Simulation summary

hexagonal barium copper silicide (BaCuSi) (P6$_3$/mmc); r²SCAN+rVV10; mass density: 5.12 g/cm3; energy relative to competing phases: 75 meV/atom; cohesion energy: 4.03 eV per atom; DOS at E$_F$: 0.67 per eV per atom
KLaCo3Ge3 (P4/nmm); r²SCAN+rVV10; mass density: 6.25 g/cm3; energy relative to competing phases: 74 meV/atom; cohesion energy: 4.38 eV per atom; DOS at E$_F$: 0.48 per eV per atom
trigonal CuTe (copper(II) telluride) (P$\bar{3}$m1); r²SCAN+rVV10; mass density: 6.76 g/cm3; energy relative to competing phases: 8 meV/atom; cohesion energy: 3.38 eV per atom; DOS at E$_F$: 0.52 per eV per atom; vs experiment: CuTe (Pmmn): cohesive energy 578 kJ/mol (heats of formation); CuTe (orthorhombic, Pmmn): density 7.09 g/cm³ (298 K)
orthorhombic strontium platinum germanide (Sr$_2$PtGe) (Amm2); r²SCAN+rVV10; mass density: 6.55 g/cm3; energy relative to competing phases: 36 meV/atom; cohesion energy: 4.31 eV per atom; DOS at E$_F$: 0.52 per eV per atom
hexagonal Zr$_3$Re$_2$Si$_3$C (P6$_3$/mcm); DFT-r2SCAN; mass density: 9.20 g/cm3; energy relative to competing phases: 108 meV/atom; cohesion energy: 6.68 eV per atom; DOS at E$_F$: 0.42 per eV per atom
tetragonal intermetallic Ti$_2$Pt$_3$AuAl$_{14}$ (I4/mmm); DFT-r2SCAN; mass density: 6.26 g/cm3; energy relative to competing phases: 13 meV/atom; cohesion energy: 4.68 eV per atom; DOS at E$_F$: 0.29 per eV per atom
TiSnO4 (Cmmm); DFT-r2SCAN; mass density: 5.67 g/cm3; energy relative to competing phases: 25 meV/atom; cohesion energy: 5.79 eV per atom
Hf$_2$AlC MAX phase; DFT-r2SCAN; mass density: 9.94 g/cm3; energy relative to competing phases: 24 meV/atom; cohesion energy: 6.75 eV per atom; DOS at E$_F$: 0.27 per eV per atom; vs experiment: density 9.94 g/cm³ (theoretical density from lattice parameters)
Ba2Si3O8 (P21); DFT-r2SCAN; mass density: 3.96 g/cm3; energy relative to competing phases: 0 meV/atom; cohesion energy: 6.34 eV per atom; vs experiment: Ba2Si3O8 (phase not stated): density 3.93 g/cm³ (given as specific gravity)
YIr3 (R-3m); DFT-r2SCAN; mass density: 15.75 g/cm3; energy relative to competing phases: 9 meV/atom; cohesion energy: 7.00 eV per atom; DOS at E$_F$: 0.93 per eV per atom
triclinic strontium palladium scandium selenide (Sr$_7$PdSc$_{16}$Se$_{32}$) (P$\bar{1}$); HSEsol; mass density: 4.54 g/cm3; energy relative to competing phases: 68 meV/atom
tetragonal Al$_4$GeSb$_2$Te (I$\bar{4}$2m); r²SCAN+rVV10; mass density: 4.11 g/cm3; energy relative to competing phases: 5 meV/atom; cohesion energy: 3.63 eV per atom
tetragonal SiSe$_2$ (silicon diselenide) (I$\bar{4}$2d); r²SCAN+rVV10; mass density: 4.03 g/cm3; energy relative to competing phases: -500 meV/atom; cohesion energy: 3.91 eV per atom; vs experiment: SiSe2 (phase not stated): density 3.665 g/cm³, cohesive energy 3.61 eV per atom (heats of formation)
tetragonal strontium ruthenium phosphide (Sr$_8$Ru$_{15}$P$_{16}$) (P$\bar{4}$m2); DFT-r2SCAN; mass density: 6.16 g/cm3; energy relative to competing phases: 26 meV/atom; cohesion energy: 5.20 eV per atom; DOS at E$_F$: 0.42 per eV per atom
orthorhombic manganese vanadium tungsten selenide (MnVW$_4$Se$_{12}$) (Amm2); r²SCAN+rVV10; mass density: 8.13 g/cm3; energy relative to competing phases: 104 meV/atom; cohesion energy: 4.70 eV per atom; DOS at E$_F$: 0.26 per eV per atom
tetragonal tungsten molybdenum boride (WMoB$_2$) (I4$_1$md); DFT-r2SCAN; mass density: 12.13 g/cm3; energy relative to competing phases: -2 meV/atom; cohesion energy: 6.95 eV per atom; DOS at E$_F$: 0.30 per eV per atom
α-platinum(IV) oxide (P$\bar{3}$m1); r²SCAN+rVV10; mass density: 11.10 g/cm3; energy relative to competing phases: 69 meV/atom; cohesion energy: 4.54 eV per atom; vs experiment: density 10.2 g/cm³
trigonal gallium aluminum arsenide (GaAl$_2$As$_3$) (P3m1); r²SCAN+rVV10; mass density: 4.26 g/cm3; energy relative to competing phases: 1 meV/atom; cohesion energy: 3.83 eV per atom
rhombohedral aluminum vanadium telluride (Al$_2$VTe$_4$) (R$\bar{3}$m); r²SCAN+rVV10; mass density: 4.91 g/cm3; energy relative to competing phases: 1 meV/atom; cohesion energy: 3.76 eV per atom
tetragonal AgBSe$_2$ (I$\bar{4}$2d); r²SCAN+rVV10; mass density: 6.10 g/cm3; energy relative to competing phases: 45 meV/atom; cohesion energy: 3.85 eV per atom
Mg4HfTi3N8 (R-3m); r²SCAN+rVV10; mass density: 5.47 g/cm3; energy relative to competing phases: 22 meV/atom; cohesion energy: 5.83 eV per atom
monoclinic rhodium platinum germanide (Rh$_3$PtGe$_4$) (Pm); revTPSS; mass density: 10.90 g/cm3; DOS at E$_F$: 0.25 per eV per atom
monoclinic W$_3$Te$_4$Se$_2$ (C2/c); r²SCAN+rVV10; mass density: 9.30 g/cm3; energy relative to competing phases: 34 meV/atom; cohesion energy: 4.76 eV per atom
rhombohedral Ta$_{36}$InSi$_{17}$C$_{18}$ (R3m); DFT-r2SCAN; mass density: 12.22 g/cm3; energy relative to competing phases: 85 meV/atom; cohesion energy: 7.57 eV per atom; DOS at E$_F$: 0.30 per eV per atom